Relaxed structures from a DFT study of these cases:
- an O vacancy with added H near the interface of Al2O3 on GaN(0001)
- an O vacancy near the interface of Al2O3 on GaN(0001)

They can include metastable forms and reference structures, such as a clean host or a free molecule. Learned potentials proposed many of the starting structures, and made any amorphous part.

A periodic cell (Al52Ga75H5N75O78, charge +3), relaxed in r2SCAN:
285
Lattice="11.4785 0 0 -0.4415 11.47 0 -0.3313 -0.3754 23.6772" pbc="T T T"
N 3.427 0.889 0.009
N 5.595 3.245 0.011
N 8.738 2.463 0.142
N 2.534 4.019 0.107
N 10.943 4.809 0.113
N 7.846 5.51 0.075
N 0.798 10.108 0.088
N 6.537 0.178 0.249
N 0.338 1.705 0.212
N 4.736 6.283 0.2
N 6.951 8.562 0.152
N 3.885 9.359 0.191
N 1.67 7.077 0.276
N 10.031 7.854 0.324
N 9.152 10.905 0.304
Ga 5.165 1.492 0.71
Ga 2.159 2.211 0.728
Ga 7.355 3.746 0.719
Ga 10.478 3.035 0.78
Ga 4.313 4.479 0.784
Ga 1.212 5.252 0.81
Ga 9.576 6.016 0.822
Ga 6.543 6.765 0.803
Ga 5.655 9.836 0.83
Ga 2.55 10.637 0.786
Ga 10.961 11.364 0.832
Ga 8.296 0.742 0.88
Ga 3.462 7.577 0.854
Ga 0.333 8.367 0.868
Ga 8.671 9.102 0.91
N 5.191 1.459 2.692
N 2.117 2.22 2.697
N 10.508 2.995 2.736
N 7.403 3.748 2.709
N 4.313 4.508 2.743
N 2.548 10.638 2.74
N 8.292 0.71 2.804
N 1.228 5.28 2.759
N 9.615 6.032 2.772
N 6.533 6.805 2.759
N 3.437 7.579 2.786
N 0.352 8.348 2.799
N 8.721 9.109 2.829
N 5.648 9.869 2.769
N 10.955 11.397 2.768
Ga 6.513 0.198 3.379
Ga 3.436 0.957 3.359
Ga 0.356 1.724 3.376
Ga 8.739 2.504 3.388
Ga 5.646 3.234 3.355
Ga 2.551 3.998 3.374
Ga 10.945 4.77 3.402
Ga 7.849 5.52 3.384
Ga 4.766 6.29 3.38
Ga 1.672 7.058 3.411
Ga 10.054 7.818 3.409
Ga 6.956 8.587 3.421
Ga 3.876 9.372 3.391
Ga 0.797 10.131 3.417
Ga 9.181 10.9 3.416
N 6.531 0.199 5.332
N 3.432 0.961 5.322
N 0.354 1.721 5.343
N 5.656 3.246 5.322
N 2.55 4.008 5.344
N 7.867 5.54 5.344
N 4.771 6.31 5.342
N 3.882 9.376 5.347
N 8.759 2.493 5.352
N 10.954 4.773 5.364
N 1.674 7.062 5.366
N 10.064 7.822 5.366
N 6.975 8.606 5.368
N 0.791 10.127 5.363
N 9.191 10.896 5.367
Ga 5.2 1.464 5.943
Ga 4.325 4.52 5.936
Ga -0.082 -0.06 5.988
Ga 8.301 0.704 5.962
Ga 2.113 2.226 5.978
Ga 10.523 2.997 6
Ga 7.424 3.76 5.957
Ga 1.232 5.281 5.995
Ga 9.63 6.04 5.998
Ga 6.545 6.815 5.96
Ga 3.442 7.587 5.957
Ga 0.347 8.341 5.983
Ga 8.752 9.108 5.986
Ga 5.652 9.89 5.965
Ga 2.555 10.651 5.964
N 8.312 0.7 7.924
N 5.195 1.465 7.9
N 7.438 3.766 7.917
N 4.33 4.535 7.903
N 6.562 6.834 7.92
N 3.443 7.601 7.927
N 0.35 8.337 7.942
N 5.662 9.905 7.926
N 2.551 10.655 7.923
N -0.068 -0.069 7.952
N 2.111 2.232 7.958
N 10.546 3.003 7.988
N 1.237 5.289 7.984
N 9.644 6.032 7.978
N 8.771 9.108 7.951
Ga 6.539 0.229 8.544
Ga 3.442 0.957 8.549
Ga 8.761 2.479 8.536
Ga 5.663 3.246 8.471
Ga 2.578 4.014 8.541
Ga 4.793 6.328 8.476
Ga 6.991 8.63 8.533
Ga 3.89 9.403 8.506
Ga 0.358 1.691 8.61
Ga 7.865 5.55 8.564
Ga 1.676 7.087 8.552
Ga 10.078 7.817 8.598
Ga 0.802 10.108 8.57
Ga 9.2 10.902 8.567
Ga 10.962 4.785 8.651
N 5.672 3.25 10.412
N 4.799 6.356 10.442
N 6.516 0.28 10.517
N 3.422 0.957 10.532
N 8.775 2.486 10.479
N 2.627 4.011 10.538
N 7.837 5.557 10.542
N 1.709 7.093 10.55
N 6.985 8.671 10.494
N 3.892 9.422 10.477
N 0.826 10.049 10.532
N 9.214 10.908 10.525
N 0.356 1.65 10.629
N 10.08 7.791 10.571
N 11.001 4.797 10.745
Ga 3.494 7.635 10.934
Ga 7.427 3.737 11.021
Ga 4.431 4.554 10.984
Ga 5.167 1.535 11.108
Ga 2.118 2.239 11.109
Ga 6.536 6.881 11.106
Ga 8.769 9.137 11.093
Ga 5.66 9.966 11.053
Ga 2.548 10.641 11.135
Ga 8.312 0.708 11.186
Ga 10.5 2.952 11.152
Ga 1.373 5.307 11.162
Ga 0.346 8.295 11.241
Ga -0.507 11.27 11.234
Ga 9.562 6.055 11.298
H 8.305 0.641 12.726
O 7.312 3.326 12.844
O 4.921 4.798 12.82
O 4.747 2.016 12.949
O 6.499 7.372 12.938
O 8.953 9.001 12.941
O 5.356 10.069 12.905
O 1.916 2.428 13.026
O 2.093 5.633 13.02
O 3.868 7.62 12.953
O -0.222 10.578 12.995
O 2.58 10.777 13.046
O 10.328 2.745 13.07
O 8.93 6.146 13.111
O 0.226 7.884 13.179
H 3.136 8.115 13.362
Al 5.698 3.393 13.72
Al 3.759 5.782 13.667
Al 8.126 7.645 13.711
Al 5.43 8.531 13.804
Al 8.688 2.875 13.876
Al 0.402 2.642 13.956
Al 0.787 6.385 13.96
Al 10.497 9.199 13.998
Al 4.125 10.855 13.993
Al 3.334 2.183 14.078
O -0.33 5.081 14.246
Al 1.114 11.148 14.179
O 0.294 0.981 14.661
O 8.616 1.363 14.839
Al 9.536 5.687 14.781
O 4.079 3.583 14.902
O 5.484 0.484 15.015
O 9.567 7.701 15.019
O 6.901 8.579 14.99
O 4.259 9.325 14.991
O 3.033 0.727 15.097
O 8.881 4.073 15.111
O 6.613 2.999 15.24
O 4.138 6.357 15.244
O 9.508 10.323 15.213
Al 10.156 0.586 15.318
O 0.77 9.803 15.278
O 1.033 3.275 15.483
Al 6.982 1.184 15.616
O 1.316 6.217 15.671
O 7.478 6.014 15.884
Al 8.052 9.684 15.937
Al 0.213 4.812 16.13
Al 7.446 4.264 16.312
Al 2.859 6.496 16.413
Al 4.476 0.853 16.543
O 10.264 5.828 16.503
Al 6.758 7.462 16.467
O 7.218 11.067 16.535
Al 4.312 3.963 16.664
Al 4.064 9.146 16.724
O 10.511 1.532 16.772
Al 0.711 2.206 16.902
O 2.56 8.189 16.881
Al 1.042 9.213 16.883
Al 9.719 7.447 16.963
O 8.139 8.373 17.145
O 6.132 1.42 17.224
O 3.79 2.371 17.266
O 5.891 4.45 17.387
O 5.305 7.976 17.363
O 10.872 8.753 17.384
O 3.147 5.122 17.474
O 3.959 10.747 17.457
O 0.121 3.743 17.66
O 8.618 3.905 17.731
Al 9.617 2.48 17.985
Al 7.152 0.346 18.077
O 1.59 1.404 18.173
O 1.536 9.882 18.495
O 8.552 1.183 18.637
O 9.657 6.89 18.77
Al 9.006 5.201 18.93
Al 3.345 2.323 19.009
Al 10.361 9.435 18.986
Al 5.829 4.592 19.212
Al 5.03 7.648 19.161
O 5.93 10.758 19.245
O -0.6 11.106 19.228
Al 1.585 0.004 19.272
O 1.561 6.598 19.328
O 8.731 10.112 19.306
Al 2.871 5.296 19.389
O 4.601 5.977 19.409
O 3.699 8.795 19.387
Al 4.104 10.636 19.42
O 10.587 2.196 19.461
Al 0.319 3.491 19.511
O 2.149 3.631 19.458
O 3.427 0.593 19.618
Al 1.856 8.415 19.626
Al 9.866 0.531 19.68
O 4.813 3.221 19.703
O 10.605 4.849 19.736
O 7.452 5.114 19.775
Al -0.285 6.624 19.813
O 6.52 8.074 19.9
Al 7.167 9.659 19.856
O -0.004 8.443 19.96
O 1.573 -0.267 21.159
O 2.987 5.182 21.317
O 3.953 10.584 21.336
O 9.307 0.635 21.391
O 6.716 2.046 21.367
O 0.53 3.572 21.389
O 1.963 8.639 21.432
O 3.415 2.278 21.595
Al 5.239 2.92 21.622
O 8.915 3.851 21.622
O 5.749 4.759 21.59
O 10.785 6.382 21.583
O 7.289 9.731 21.615
Al 3.173 0.46 21.74
Al 7.55 5.114 21.746
O 8.025 6.912 21.721
O 4.808 7.639 21.691
O 10.067 9.297 21.775
Al 8.323 2.132 21.945
Al 2.238 3.641 21.897
Al 10.583 4.54 21.882
Al 6.632 8.064 21.907
Al 0.46 9.634 21.858
Al 4.437 5.893 22.026
Al 3.607 8.973 22.024
Al 9.624 7.556 22.187
Al 8.779 10.494 22.169
H 6.244 -0.208 22.904
H -0.007 1.319 22.868
H 1.33 6.728 22.933

A periodic cell (Al52Ga75H5N75O78, charge +3), relaxed in r2SCAN:
285
Lattice="11.4785 0 0 -0.4415 11.47 0 -0.3313 -0.3754 23.6772" pbc="T T T"
N 3.426 0.89 0.012
N 5.594 3.247 0.012
N 8.737 2.465 0.143
N 2.53 4.019 0.107
N 10.941 4.811 0.117
N 7.845 5.512 0.074
N 0.797 10.11 0.088
N 0.337 1.706 0.214
N 4.736 6.285 0.198
N 6.95 8.564 0.153
N 3.884 9.361 0.193
N 6.536 0.18 0.251
N 1.67 7.077 0.276
N 10.03 7.855 0.326
N 9.15 10.907 0.305
Ga 5.164 1.493 0.712
Ga 2.159 2.212 0.732
Ga 7.355 3.748 0.72
Ga 10.477 3.035 0.782
Ga 4.312 4.48 0.784
Ga 1.212 5.253 0.812
Ga 9.575 6.017 0.824
Ga 6.543 6.766 0.803
Ga 5.655 9.837 0.832
Ga 2.549 10.638 0.789
Ga 10.961 11.364 0.833
Ga 8.295 0.744 0.883
Ga 3.463 7.578 0.854
Ga 0.333 8.368 0.868
Ga 8.671 9.103 0.912
N 5.195 1.458 2.695
N 2.121 2.219 2.7
N 10.512 2.993 2.738
N 7.406 3.746 2.711
N 4.317 4.506 2.744
N 2.552 10.636 2.742
N 8.296 0.709 2.807
N 1.233 5.279 2.76
N 9.619 6.031 2.774
N 6.537 6.803 2.759
N 3.441 7.577 2.787
N 0.357 8.345 2.799
N 8.725 9.107 2.831
N 5.652 9.868 2.771
N 10.96 11.395 2.77
Ga 6.516 0.196 3.381
Ga 3.441 0.955 3.362
Ga 0.361 1.721 3.377
Ga 8.743 2.502 3.39
Ga 5.65 3.232 3.357
Ga 2.555 3.996 3.377
Ga 10.95 4.768 3.403
Ga 7.853 5.519 3.385
Ga 4.77 6.288 3.382
Ga 1.677 7.056 3.413
Ga 10.06 7.816 3.41
Ga 6.96 8.585 3.423
Ga 3.881 9.369 3.393
Ga 0.802 10.128 3.419
Ga 9.186 10.898 3.417
N 6.538 0.193 5.335
N 3.442 0.956 5.326
N 0.365 1.716 5.345
N 5.663 3.242 5.325
N 2.559 4.004 5.347
N 7.876 5.536 5.346
N 4.778 6.306 5.342
N 3.89 9.37 5.349
N 8.768 2.488 5.355
N 10.965 4.77 5.365
N 1.683 7.057 5.368
N 10.076 7.817 5.368
N 6.983 8.602 5.37
N 0.802 10.121 5.366
N 9.201 10.891 5.367
Ga 5.21 1.459 5.947
Ga 4.333 4.517 5.941
Ga -0.071 -0.067 5.989
Ga 8.31 0.696 5.96
Ga 2.124 2.222 5.98
Ga 10.536 2.993 5.998
Ga 7.432 3.755 5.958
Ga 1.243 5.278 6.001
Ga 9.641 6.035 5.997
Ga 6.552 6.811 5.962
Ga 3.45 7.583 5.962
Ga 0.359 8.335 5.99
Ga 8.762 9.102 5.987
Ga 5.659 9.884 5.969
Ga 2.565 10.644 5.969
N 8.324 0.687 7.922
N 5.21 1.459 7.907
N 7.451 3.758 7.92
N 4.343 4.531 7.908
N 6.572 6.827 7.919
N 3.454 7.594 7.929
N 5.672 9.897 7.931
N 2.565 10.646 7.927
N -0.052 -0.08 7.953
N 2.128 2.225 7.962
N 10.564 2.997 7.984
N 1.253 5.284 7.991
N 9.66 6.026 7.975
N 0.368 8.327 7.952
N 8.786 9.098 7.95
Ga 6.553 0.217 8.548
Ga 3.455 0.946 8.549
Ga 8.78 2.466 8.519
Ga 5.673 3.242 8.474
Ga 2.593 4.009 8.549
Ga 4.801 6.326 8.488
Ga 7.004 8.622 8.531
Ga 3.901 9.39 8.522
Ga 0.373 1.681 8.606
Ga 7.88 5.548 8.555
Ga 1.697 7.079 8.575
Ga 10.094 7.809 8.601
Ga 0.819 10.099 8.577
Ga 9.216 10.891 8.564
Ga 10.977 4.781 8.652
N 5.688 3.247 10.424
N 4.81 6.351 10.447
N 6.534 0.267 10.528
N 3.439 0.946 10.537
N 8.804 2.465 10.46
N 2.647 4 10.548
N 7.858 5.551 10.533
N 7.004 8.657 10.489
N 3.906 9.41 10.485
N 0.849 10.039 10.542
N 9.234 10.895 10.521
N 0.374 1.637 10.624
N 1.729 7.076 10.574
N 10.098 7.782 10.575
N 11.016 4.79 10.748
Ga 7.464 3.726 10.971
Ga 4.446 4.564 10.998
Ga 3.512 7.622 11.014
Ga 5.18 1.524 11.094
Ga 2.133 2.227 11.103
Ga 10.524 2.944 11.132
Ga 6.548 6.867 11.101
Ga 8.785 9.126 11.089
Ga 5.677 9.944 11.059
Ga 8.337 0.694 11.181
Ga 1.391 5.291 11.184
Ga 0.365 8.282 11.25
Ga 2.57 10.63 11.152
Ga -0.489 11.257 11.236
Ga 9.575 6.05 11.307
H 8.358 0.634 12.723
O 7.396 3.289 12.801
O 4.944 4.754 12.844
O 6.5 7.344 12.922
O 3.84 7.67 12.939
O 8.961 9 12.938
O 5.399 10.02 12.914
O 4.758 2.034 12.966
O 1.924 2.394 13.023
O -0.201 10.571 12.999
O 10.363 2.745 13.057
O 2.083 5.545 13.066
O 8.918 6.15 13.113
O 2.611 10.825 13.077
O 0.239 7.875 13.188
H 3.081 8.074 13.382
Al 5.81 3.364 13.6
Al 8.109 7.654 13.7
Al 5.366 8.435 13.786
Al 8.753 2.873 13.857
Al 3.671 5.338 13.905
Al 0.417 2.605 13.954
Al 0.785 6.371 13.969
Al 10.5 9.198 14.001
Al 4.179 10.789 13.973
Al 3.335 2.17 14.083
Al 1.118 11.159 14.199
O -0.374 5.11 14.274
O 0.266 0.966 14.666
O 8.586 1.388 14.846
Al 9.492 5.701 14.801
O 3.834 3.722 14.891
O 5.434 0.488 14.999
O 9.556 7.706 15.027
O 6.879 8.552 14.977
O 4.263 9.305 15.004
O 8.829 4.07 15.099
O 2.968 0.795 15.167
O 6.488 3.029 15.219
O 4.106 6.35 15.247
O 9.483 10.324 15.205
Al 10.127 0.583 15.329
O 0.761 9.81 15.286
O 0.981 3.278 15.476
Al 6.938 1.189 15.597
O 1.301 6.206 15.687
O 7.47 6.014 15.886
Al 8.021 9.676 15.912
Al 0.173 4.816 16.131
Al 7.402 4.266 16.304
Al 2.837 6.519 16.43
Al 4.428 0.855 16.537
O 10.221 5.825 16.532
Al 6.742 7.462 16.463
O 7.184 11.066 16.504
Al 4.273 4.004 16.676
Al 4.056 9.149 16.733
O 10.49 1.532 16.775
Al 0.693 2.207 16.898
O 2.543 8.205 16.89
Al 1.029 9.228 16.894
Al 9.701 7.463 16.969
O 8.118 8.383 17.141
O 6.111 1.424 17.204
O 3.785 2.4 17.254
O 5.863 4.469 17.387
O 5.291 7.971 17.368
O 10.86 8.765 17.39
O 3.125 5.15 17.5
O 3.943 10.754 17.456
O 0.104 3.743 17.659
O 8.587 3.901 17.72
Al 9.591 2.483 17.983
Al 7.132 0.345 18.054
O 1.582 1.415 18.172
O 1.527 9.894 18.504
O 8.532 1.176 18.624
O 9.642 6.915 18.782
Al 8.998 5.215 18.906
Al 3.334 2.335 19.003
Al 10.349 9.441 18.994
Al 5.819 4.601 19.22
Al 5.022 7.653 19.167
O 5.917 10.763 19.234
O -0.612 11.115 19.231
Al 1.574 0.016 19.277
O 1.549 6.61 19.338
O 8.72 10.119 19.31
Al 2.856 5.308 19.403
O 4.591 5.984 19.426
O 3.691 8.802 19.386
Al 4.092 10.644 19.419
O 10.562 2.204 19.46
Al 0.302 3.496 19.507
O 2.136 3.638 19.462
O 3.42 0.605 19.612
Al 1.847 8.424 19.631
Al 9.848 0.534 19.676
O 4.804 3.225 19.702
O 10.592 4.861 19.722
O 7.448 5.122 19.768
Al -0.298 6.633 19.816
O 6.513 8.083 19.902
Al 7.154 9.669 19.857
O -0.01 8.454 19.969
O 1.567 -0.259 21.162
O 2.977 5.187 21.324
O 3.945 10.592 21.334
O 9.298 0.639 21.39
O 6.711 2.051 21.366
O 0.519 3.578 21.385
O 1.96 8.647 21.436
O 3.409 2.282 21.598
Al 5.233 2.921 21.623
O 8.91 3.855 21.623
O 5.746 4.761 21.585
O 10.777 6.383 21.584
O 7.278 9.741 21.617
Al 3.166 0.466 21.744
Al 7.547 5.118 21.741
O 8.019 6.917 21.722
O 4.803 7.645 21.693
O 10.058 9.301 21.778
Al 8.318 2.136 21.946
Al 2.228 3.644 21.896
Al 10.575 4.544 21.887
Al 6.627 8.07 21.908
Al 0.454 9.638 21.858
Al 4.433 5.897 22.024
Al 3.604 8.98 22.026
Al 9.618 7.559 22.189
Al 8.771 10.499 22.17
H 6.244 -0.206 22.907
H -0.006 1.32 22.87
H 1.33 6.727 22.933

A periodic cell (Al52Ga75H5N75O78, charge +1), relaxed in r2SCAN:
285
Lattice="11.4785 0 0 -0.4415 11.47 0 -0.3313 -0.3754 23.6772" pbc="T T T"
N 7.856 5.508 0.024
N 0.787 10.1 0.028
N 8.733 2.463 0.098
N 2.521 4.023 0.087
N 10.949 4.792 0.129
N 4.741 6.277 0.137
N 6.953 8.568 0.135
N 6.533 0.184 0.222
N 0.333 1.696 0.185
N 1.676 7.073 0.247
N 3.893 9.379 0.174
N 10.033 7.844 0.306
N 9.146 10.897 0.286
Ga 5.157 1.497 0.668
Ga 2.154 2.206 0.703
Ga 7.353 3.747 0.667
Ga 4.315 4.483 0.746
Ga 2.539 10.642 0.741
Ga 10.468 3.012 0.766
Ga 1.218 5.256 0.809
Ga 9.568 6.01 0.806
Ga 6.549 6.761 0.756
Ga 3.478 7.582 0.807
Ga 0.337 8.369 0.833
Ga 5.66 9.839 0.817
Ga 10.959 11.347 0.796
Ga 8.293 0.743 0.851
Ga 8.67 9.095 0.893
N 5.19 1.449 2.657
N 2.118 2.209 2.67
N 10.508 2.977 2.716
N 7.402 3.735 2.667
N 4.314 4.498 2.706
N 1.233 5.271 2.745
N 6.534 6.793 2.717
N 3.442 7.569 2.744
N 2.544 10.63 2.702
N 10.959 11.38 2.736
N 8.291 0.698 2.775
N 9.617 6.02 2.751
N 0.359 8.338 2.766
N 8.724 9.097 2.81
N 5.65 9.86 2.752
Ga 3.439 0.942 3.34
Ga 5.647 3.221 3.326
Ga 6.511 0.188 3.362
Ga 0.361 1.703 3.356
Ga 8.734 2.49 3.365
Ga 2.557 3.983 3.356
Ga 10.948 4.753 3.384
Ga 7.844 5.505 3.353
Ga 4.768 6.28 3.351
Ga 1.68 7.052 3.392
Ga 10.064 7.808 3.386
Ga 6.957 8.573 3.4
Ga 3.873 9.363 3.365
Ga 0.803 10.119 3.401
Ga 9.186 10.89 3.394
N 6.531 0.175 5.312
N 3.439 0.933 5.301
N 0.366 1.694 5.315
N 8.762 2.468 5.321
N 5.659 3.221 5.29
N 2.556 3.983 5.316
N 10.961 4.749 5.338
N 7.865 5.518 5.305
N 4.772 6.289 5.305
N 1.678 7.043 5.34
N 10.078 7.807 5.337
N 6.977 8.586 5.343
N 3.878 9.355 5.318
N 0.802 10.107 5.346
N 9.203 10.879 5.341
Ga 8.304 0.677 5.946
Ga 5.202 1.441 5.942
Ga 7.427 3.736 5.935
Ga 4.331 4.498 5.92
Ga 6.544 6.792 5.941
Ga 3.447 7.566 5.947
Ga -0.07 -0.082 5.987
Ga 2.123 2.2 5.97
Ga 10.532 2.964 5.974
Ga 1.243 5.26 5.984
Ga 9.631 6.022 5.959
Ga 0.36 8.322 5.983
Ga 8.759 9.089 5.965
Ga 5.645 9.862 5.958
Ga 2.563 10.627 5.978
N -0.048 -0.093 7.947
N 8.316 0.657 7.897
N 5.201 1.432 7.893
N 2.128 2.196 7.935
N 10.558 2.954 7.942
N 7.451 3.732 7.885
N 4.339 4.501 7.869
N 9.641 6.016 7.914
N 6.563 6.802 7.886
N 3.448 7.566 7.897
N 0.37 8.314 7.939
N 8.784 9.083 7.917
N 5.646 9.86 7.91
N 2.562 10.622 7.934
N 1.248 5.257 7.962
Ga 6.542 0.178 8.539
Ga 8.775 2.436 8.505
Ga 5.672 3.22 8.469
Ga 2.597 3.972 8.544
Ga 7.873 5.525 8.532
Ga 4.79 6.295 8.478
Ga 7 8.6 8.508
Ga 3.447 0.927 8.587
Ga 0.388 1.667 8.626
Ga 10.943 4.753 8.584
Ga 1.7 7.056 8.569
Ga 10.09 7.787 8.576
Ga 3.879 9.344 8.558
Ga 0.815 10.084 8.609
Ga 9.219 10.872 8.558
N 8.798 2.426 10.442
N 5.699 3.225 10.394
N 4.804 6.304 10.406
N 7.016 8.631 10.447
N 6.533 0.197 10.492
N 2.64 3.973 10.52
N 7.857 5.527 10.497
N 10.097 7.757 10.535
N 3.862 9.334 10.517
N 9.248 10.876 10.504
N 3.429 0.928 10.557
N 0.4 1.641 10.638
N 10.933 4.756 10.585
N 1.715 7.04 10.551
N 0.829 10.033 10.579
Ga 7.468 3.705 10.97
Ga 4.441 4.524 11.016
Ga 1.284 5.239 11.027
Ga 5.21 1.482 11.114
Ga 10.521 2.929 11.102
Ga 6.535 6.837 11.06
Ga 3.5 7.53 11.129
Ga 8.795 9.105 11.07
Ga 5.657 9.875 11.055
Ga 8.321 0.651 11.156
Ga 0.362 8.255 11.236
Ga 2.562 10.613 11.219
Ga 2.165 2.226 11.251
Ga 9.563 6.031 11.27
Ga -0.491 11.281 11.276
H 8.379 0.616 12.693
O 7.497 3.361 12.812
O 4.969 4.67 12.842
O 6.529 7.319 12.843
O 5.011 1.859 12.9
O 1.319 5.161 12.899
O 9.034 8.982 12.913
O 5.305 9.853 12.869
O 10.464 3.067 13.046
O 3.789 7.244 12.964
O 1.858 2.58 13.115
O 9.009 6.16 13.114
O -0.267 10.771 13.086
O 2.569 10.892 13.126
O 0.239 7.945 13.155
Al 5.847 3.245 13.533
Al 8.093 7.683 13.641
Al 0.507 3.751 13.748
Al 5.2 8.23 13.814
Al 8.854 2.911 13.853
Al 4.2 10.795 13.905
Al 4.09 5.735 13.973
Al 0.994 6.546 13.974
Al 10.542 9.25 14.032
Al 1.55 -0.205 14.282
Al 2.709 2.618 14.69
O -0.281 5.343 14.733
O 8.617 1.38 14.757
Al 9.35 5.784 14.881
O 6.902 8.573 14.858
O 5.464 0.417 15.006
O 3.837 4.045 14.975
O 4.187 9.33 14.96
O 0.337 0.89 15.128
O 5.01 6.731 15.114
O 9.628 7.656 15.091
O 6.531 3.026 15.188
O 9.009 4.032 15.166
O 0.709 9.78 15.243
O 9.4 10.246 15.204
O 2.936 0.949 15.271
Al 10.082 0.498 15.372
O 1.156 3.325 15.443
Al 6.958 1.176 15.554
O 7.541 5.948 15.639
Al 7.907 9.627 15.923
Al 6.474 7.289 16.146
Al 2.488 6.521 16.238
Al 7.452 4.232 16.262
Al 4.435 0.883 16.46
Al -0.17 4.843 16.469
O 7.213 11.104 16.521
Al 0.526 1.932 16.658
Al 4.352 4.13 16.706
Al 4.002 9.157 16.669
O 2.474 8.217 16.835
O 10.27 1.323 16.905
O 9.813 5.816 16.914
Al 0.978 9.27 16.88
O 0.874 6.164 16.994
Al 9.6 7.599 16.992
O 7.95 8.268 17.078
O 6.1 1.455 17.168
O 3.802 2.502 17.169
O 5.281 8.062 17.328
O 5.942 4.594 17.364
O 3.269 5.369 17.398
O 10.818 8.837 17.419
O 3.902 10.78 17.414
O -0.188 3.46 17.544
O 8.489 3.822 17.736
Al 7.115 0.394 18.049
Al 9.558 2.464 18.037
H 1.079 6.301 17.957
O 1.508 1.409 18.079
O 1.541 9.92 18.485
Al 9.06 5.354 18.659
O 8.445 1.213 18.767
Al 3.269 2.374 18.878
O 9.665 7.219 18.971
Al 5.045 7.701 19.054
Al 10.251 9.318 19.083
Al 1.507 0.03 19.226
Al 5.889 4.665 19.21
O 5.866 10.806 19.206
O 2.084 3.724 19.25
Al 2.931 5.339 19.341
O 8.657 10.128 19.311
Al 4.047 10.687 19.331
O -0.652 11.033 19.282
Al 0.266 3.479 19.418
O 4.64 6.04 19.444
O 1.594 6.652 19.383
O 3.703 8.831 19.37
O 10.538 2.184 19.544
O 10.685 4.975 19.463
O 3.379 0.667 19.56
O 4.76 3.31 19.622
Al 1.903 8.482 19.627
Al 9.821 0.497 19.669
O 7.543 5.211 19.692
Al 7.084 9.714 19.845
Al -0.288 6.689 19.872
O 6.476 8.119 19.915
O 0.078 8.515 20.065
O 1.563 -0.249 21.128
O 6.712 2.107 21.315
O 0.535 3.649 21.308
O 3.009 5.163 21.267
O 3.934 10.641 21.285
O 9.289 0.624 21.403
O 2.014 8.661 21.441
Al 5.22 2.953 21.547
O 5.79 4.782 21.496
O 3.389 2.321 21.551
O 8.953 3.862 21.578
Al 7.596 5.141 21.641
O 10.745 6.333 21.585
O 7.219 9.779 21.615
Al 3.149 0.493 21.678
O 7.998 6.939 21.713
O 4.805 7.67 21.719
O 10.004 9.274 21.739
Al 0.452 9.615 21.768
Al 8.327 2.138 21.886
Al 2.226 3.671 21.889
Al 10.59 4.521 21.934
Al 4.46 5.917 21.947
Al 6.61 8.09 21.874
Al 3.638 9.026 22.001
Al 8.739 10.486 22.149
Al 9.592 7.547 22.17
H -0.018 1.298 22.841
H 6.244 -0.218 22.879
H 1.338 6.721 22.904
N 3.087 0.526 23.643
N 5.256 2.878 23.637
